Computed values

Task: estimate the DFT-LDA result for a two-dimensional (2D) nanosheet of tantalum disulphide.
Answer: N(E) within ~0.2 eV of EF 0.737 states/eV per atom and mean 2D Young's modulus 110.7 N/m

Task: estimate the PBE+D3(BJ) result for Ga2CdAs2 [Cmmm] (remark: doubtful).
Answer: N(E) within ~0.2 eV of EF 0.405 states/eV per atom

Task: estimate the rev-vdW-DF2 result for VTiTa2C4 [P2/m] (biaxial ε∥ = -1%, (010) plane).
Answer: N(E) within ~0.2 eV of EF 0.405 states/eV per atom

Q: What does DFT (PBEsol) give for ordered PtGe0.25Si0.75 [Pm] (biaxially strained by -3.6% in the (100) plane, cell otherwise fixed)?
A: The N(E) within ~0.2 eV of EF is 0.234 states/eV per atom, the strain energy is 59.47 meV per atom and the mean in-plane stress σ∥ (positive = tensile) is -18.80 GPa.

Q: What does DFT-LDA give for LiCdH2 [P4/mmm] (at 2.5 GPa)?
A: The N(E) within ~0.2 eV of EF is 0.158 states/eV per atom and the mean Fermi velocity ⟨vF⟩ is 9.764 10⁵ m/s.

Q: What does rev-vdW-DF2 give for B1 zinc monoselenide?
A: The N(E) within ~0.2 eV of EF is 0.377 states/eV per atom and the mean Fermi velocity ⟨vF⟩ is 4.839 10⁵ m/s.

Q: What does DFT (PBEsol) give for VTaCN [Pmm2] (at 4 gigapascals)?
A: The N(E) within ~0.2 eV of EF is 0.715 states/eV per atom and the mean Fermi velocity ⟨vF⟩ is 2.652 10⁵ m/s.

Q: What does WC give for CoMnP [P-62m]?
A: The N(E) within ~0.2 eV of EF is 0.557 states/eV per atom, the spin polarization P close to the Fermi level is -36.58 % and the largest single-site spin moment (m_max) is 2.676 μ_B.

Task: estimate the DFT (PBEsol) result for RuFe [P4/mmm] (uniaxially strained by +0.5% along [100]) (remark: doubtful).
Answer: N(E) within ~0.2 eV of EF 1.346 states/eV per atom, mean Fermi velocity ⟨vF⟩ 4.439 10⁵ m/s, strain energy 0.406 meV per atom and stress along the uniaxial loading direction (positive for tension) 2.485 GPa

Task: estimate the DFT (PBE) result for TiNiAl2 [I4/mmm].
Answer: N(E) within ~0.2 eV of EF 1.039 states/eV per atom, mean Fermi velocity ⟨vF⟩ 2.260 10⁵ m/s, spin polarization P close to the Fermi level 13.40 % and largest single-site spin moment (m_max) 0.655 μ_B

Task: estimate the DFT (PBEsol) result for CoRu3 [Pmm2].
Answer: N(E) within ~0.2 eV of EF 1.027 states/eV per atom, spin polarization P close to the Fermi level 2.13 % and largest single-site spin moment (m_max) 0.459 μ_B

Q: What does DFT (PBEsol) give for NiCo2PtB2 [Cm] (constrained to the MnCo2NiB2 lattice)?
A: The N(E) within ~0.2 eV of EF is 0.706 states/eV per atom, the spin polarization P close to the Fermi level is 4.92 % and the largest single-site spin moment (m_max) is 0.462 μ_B.

Q: What does WC give for BiFeO3 [R3c] (remark: not the ground state)?
A: The N(E) within ~0.2 eV of EF is 0.606 states/eV per atom, the spin polarization P close to the Fermi level is -64.23 % and the largest single-site spin moment (m_max) is 2.731 μ_B.
Experimentally, it has an ordered moment of 3.8 μB (for Fe, approximate).

Task: estimate the DFT (PBE) result for Ti2Ta2CN3 [Pmm2] (constrained to the Hf2Ti2CN3 lattice).
Answer: N(E) within ~0.2 eV of EF 0.433 states/eV per atom

Task: estimate the DFT (PBEsol) result for BeGeCTe [I212121] (-0.8% uniaxial strain along [100]) (remark: doubtful).
Answer: N(E) within ~0.2 eV of EF 0.162 states/eV per atom

Task: estimate the r2SCAN+D3(BJ) result for Sn2PbSi [R3m] (+2% uniaxial strain along [0001], other dimensions held).
Answer: N(E) within ~0.2 eV of EF 0.103 states/eV per atom